Calculated properties

Crystal, Case, Theory, Remark, Result
"OH-terminated α-cristobalite SiO2(101), 4.9 single SiOH/nm²", "reaction OH* + EtSH → SEt* + H2O (surface group's replacement), surface supercell of 1.63 nm²", transition-state theory on RPBE//r2SCAN+rVV10, not checked against measurements, "lg(r/s⁻¹) per free surface site, gas → TS, 1 Torr, 100 °C -21.6; lg(r/s⁻¹) per free surface site, gas → TS, 1 Torr, 200 °C -17.0; lg(r/s⁻¹) per free surface site, gas → TS, 1 Torr, 300 °C -13.9; lg(r/s⁻¹) per free surface site, gas → TS, 1 Torr, 400 °C -11.7"
dimer-reconstructed Si(100)-(2×1) surface with each dimer atom capped by one H, "etch step (*Si)2(*SiH)SiF + H2O(g) → (*Si)(*SiH)SiF(OH) + *SiH (H2O breaking the Si-Si back bond), cell area 1.18 nm²", transition-state theory on RPBE//r2SCAN+rVV10, r2SCAN+rVV10 missed its lab check on barriers, "log10 of the pseudo-first-order rate constant in s⁻¹ per free site, from the gas at 1 Torr and 25 °C -22.9; log10 of the pseudo-first-order rate constant in s⁻¹ per free site, from the gas at 1 Torr and 250 °C -12.1; log10 of the pseudo-first-order rate constant in s⁻¹ per free site, from the gas at 1 Torr and 600 °C -6.2"
clean Si(001)-2×1, "reaction PH3(g) → PH2* + H* (dissociative adsorption) at neighbouring atoms of two dimers in one row (bare Ge and bare Ge), 2.36 nm² cell", transition-state theory on HSE06-D3(BJ)//r2SCAN+rVV10, r2SCAN+rVV10 missed its lab check on barriers; a higher saddle may lie on the way; the path was followed in a higher electronic state, "lg(r/s⁻¹) per free surface site, gas → TS, 1 Torr, 400 °C 3.7; lg(r/s⁻¹) per free surface site, gas → TS, 1 Torr, 600 °C 3.5; lg(r/s⁻¹) per free surface site, gas → TS, 1 Torr, 800 °C 3.3; lg(r/s⁻¹) per free surface site, gas → TS, 1 Torr, 1000 °C 3.3"
β-Si3N4(0001) surface with 6.0 NH2 and 6.0 NH groups per nm², "etch step (*N)2Si(OH)2 + H2O(g) → (*N)Si(OH)3 + *NH (H2O breaking the Si-N back bond; once the site has reacted with 1 H2O; the site also has a dative bond to *NH2), cell area 1.50 nm²", transition-state theory on ωB97M-V//r2SCAN+rVV10 with a CCSD(T) cluster correction, r2SCAN+rVV10 missed its lab check on barriers; a higher saddle may lie on the way; a lower path may exist, "log10 of the pseudo-first-order rate constant in s⁻¹ per free site, from the gas at 1 Torr and 25 °C -11.6; log10 of the pseudo-first-order rate constant in s⁻¹ per free site, from the gas at 1 Torr and 250 °C -5.9; log10 of the pseudo-first-order rate constant in s⁻¹ per free site, from the gas at 1 Torr and 600 °C -2.8; log10 k (k in s⁻¹) at 25 °C, starting from the adsorbed state -9.5; log10 k (k in s⁻¹) at 250 °C, starting from the adsorbed state -0.4; log10 k (k in s⁻¹) at 600 °C, starting from the adsorbed state 4.4"
bare p(2×2)-reconstructed Ge(100) surface (buckled dimers), "etch step CH2F2(g) → CH2F (on 1 Ge) + F (on 1 Ge) (CH2F2 breaking its C-F bond), in-plane cell area of 1.28 nm²", transition-state theory on RPBE//r2SCAN+rVV10, not checked against measurements, common logarithm of the rate in s⁻¹ per empty site for crossing the barrier from the gas at 1 Torr and 25 °C -15.0; common logarithm of the rate in s⁻¹ per empty site for crossing the barrier from the gas at 1 Torr and 250 °C -7.6; common logarithm of the rate in s⁻¹ per empty site for crossing the barrier from the gas at 1 Torr and 600 °C -3.5
hydroxylated m-ZrO2(001) (7.5 bridging OH nm⁻²), "etch step *Zr + *OH + HF(g) → *Zr-F + H2O(g) (HF turning OH into H2O), cell area 1.07 nm²", transition-state theory on ωB97M-V//r2SCAN+rVV10, not checked against measurements; the products lie above the transition state, "log10 of the pseudo-first-order rate constant in s⁻¹ per free site, from the gas at 1 Torr and 600 °C 4.3"
4H-SiC(0001) slab whose top-layer Si atoms are each capped with a single F, "etch step (*C)3SiF + HF(g) → (*C)2SiF2 + *CH (HF breaking the Si-C back bond), in-plane cell area of 0.98 nm²", transition-state theory on HSE06-D3(BJ)//r2SCAN+rVV10 with a ωB97M-V cluster correction, r2SCAN+rVV10 missed its lab check on barriers; on the hexagonally stacked one of this polytype's two terraces, common logarithm of the rate in s⁻¹ per empty site for crossing the barrier from the gas at 1 Torr and 25 °C -42.1; common logarithm of the rate in s⁻¹ per empty site for crossing the barrier from the gas at 1 Torr and 250 °C -23.1; common logarithm of the rate in s⁻¹ per empty site for crossing the barrier from the gas at 1 Torr and 600 °C -12.9
α-AlF3(01-12) at its fivefold-coordinated site, "ligand transfer F* + SiCl4 → Cl* + SiFCl3, which hands Cl to a top Al atom (originally bonded to 5 F), cell area 1.92 nm²", transition-state theory on HSE06-D3(BJ)//r2SCAN+rVV10, r2SCAN+rVV10 missed its lab check on barriers; the products lie above the transition state; this method's largest rise lies between other states, "log10 of the pseudo-first-order rate constant in s⁻¹ per free site, from the gas at 1 Torr and 150 °C 3.6; log10 of the pseudo-first-order rate constant in s⁻¹ per free site, from the gas at 1 Torr and 250 °C 3.0; log10 of the pseudo-first-order rate constant in s⁻¹ per free site, from the gas at 1 Torr and 350 °C 2.6; log10 k (k in s⁻¹) at 150 °C, starting from the adsorbed state 8.3; log10 k (k in s⁻¹) at 250 °C, starting from the adsorbed state 8.9; log10 k (k in s⁻¹) at 350 °C, starting from the adsorbed state 9.4"
bare monoclinic WO3(001), "etch step COF2(g) → COF (on 1 O) + F (on 1 W) (COF2 breaking its C-F bond), 1.08 nm² cell", transition-state theory on ωB97M-V//r2SCAN+rVV10, not checked against measurements; a higher saddle may lie on the way, "log10 of the pseudo-first-order rate constant in s⁻¹ per free site, from the gas at 1 Torr and 250 °C -5.6; log10 of the pseudo-first-order rate constant in s⁻¹ per free site, from the gas at 1 Torr and 600 °C -3.0; log10 k (k in s⁻¹) at 25 °C, starting from the adsorbed state -10.5; log10 k (k in s⁻¹) at 250 °C, starting from the adsorbed state -0.9; log10 k (k in s⁻¹) at 600 °C, starting from the adsorbed state 4.3"
bare Pt(111) surface, "etch step CH3Cl(g) → CH3 (on 1 Pt) + Cl (on 3 Pt) (CH3Cl breaking its C-Cl bond), cell area 1.07 nm²", transition-state theory on r2SCAN+rVV10, not checked against measurements; its electronic state is in doubt, "log10 of the pseudo-first-order rate constant in s⁻¹ per free site, from the gas at 1 Torr and 25 °C -8.2; log10 of the pseudo-first-order rate constant in s⁻¹ per free site, from the gas at 1 Torr and 250 °C -3.6; log10 of the pseudo-first-order rate constant in s⁻¹ per free site, from the gas at 1 Torr and 600 °C -1.0; log10 k (k in s⁻¹) at 25 °C, starting from the adsorbed state -8.1; log10 k (k in s⁻¹) at 250 °C, starting from the adsorbed state 0.6; log10 k (k in s⁻¹) at 600 °C, starting from the adsorbed state 5.3"